Simulation summary

[DFT (r2SCAN)] RbKSe3 [Cm, No. 8]: m_e* = 0.45 m₀
[EAM (force field)] TaW6 [Fmmm, No. 69]: volume = 16 Å^3/atom
[PET-OMat-S (machine-learned potential)] Si2GeSn [R3m], (11-20) surface, 8.2 Å film, hydrogen-capped: surface energy referenced to the bulk and molecular H2 = 0.042 J/m²
[DFT (PBE)] WRu3O8 [P2/m]: average distance d_avg from Ru to the 6 nearest atoms = 2.002 angstrom
[DFT (PBEsol)] tetragonal lanthanum niobate, (001)-oriented surface, d_slab = 11.5 Å: electron affinity χ = 3.0 eV
[DFT (PBEsol)] B2 HfCo [Pm-3m], (110) surface, 11.0 Å film (remark: not the ground state): average nearest-neighbor distance ⟨d_NN⟩ = 2.613 angstrom, film thickness t from the outermost nuclear positions = 8.851 angstrom, minimum atomic pair distance r_min = 2.500 angstrom
[DFT-LDA] ZnCdHg2S3Se [Pmm2, No. 25]: G_Hill = 19.38 GPa, VRH Young's modulus = 52.99 GPa, max. Γ phonon freq. (computed cell) = 313.0 cm⁻¹, Poisson's ratio from the Hill-averaged bulk and shear moduli = 0.367, longitudinal sound speed in the polycrystalline material = 3.739 km s⁻¹, shear sound speed (polycrystalline) = 1.712 km s⁻¹
[revPBE+D3(BJ)] Ge5SiN8 [F-43m, No. 216], V_Ge^{0} (4-fold site), supercell size: 28 atoms: calculated maximum gap around the Fermi energy = 1.750 eV, calculated energy separation between the highest filled and lowest empty states = 0.085 eV
[DFT (PBE)] Cs2NaScF6 [Fm-3m], (110) surface, 6.1 Å film: VBM depth below vacuum = 7.3 eV
[DFT-LDA] β-tin, (100)-oriented surface, d_slab = 17.3 Å: workfunction = 4.3 eV [experiment: work function 4.4 eV ((100) face)]
[DFT (PBEsol)] In2AlGaP2As2 [Fmm2]: G_Hill = 35.63 GPa, VRH Young's modulus = 91.16 GPa, formation energy referenced to the Pmm2 phases of InGaPAs and InAlPAs = 1.074 meV/atom, Poisson's ratio from the Hill-averaged bulk and shear moduli = 0.279, empirical-model Hv = 5.380 GPa, longitudinal sound speed in the polycrystalline material = 4.998 km s⁻¹
[DFT (PBE)] PbF2 [Fm-3m], (111) surface, 3.5 Å film: VBM depth below vacuum = 6.8 eV
[DFT (PBEsol)] orthorhombic PtSi [Pnma], Al substituting for Si, 6.25% Al: density of states within about 0.4 eV of the Fermi energy = 0.226 states/eV per atom
[DFT (r2SCAN)] ZnIn2Te4 (zinc indium telluride) [C2, No. 5]: volume = 34 Å^3/atom
[PBE+D3(BJ)] FeOCl-type zirconium nitride iodide: directionally averaged hole effective mass (harmonic mean) = 0.376 m₀
[r2SCAN+D3(BJ)-ATM] KLiTa2O6 [R3, No. 146], V_Ta^{0} (site 1 of 2), supercell size: 30 atoms: total spin magnetic moment of the cell = 5 Bohr magnetons, maximum local spin moment = 1.016 Bohr magnetons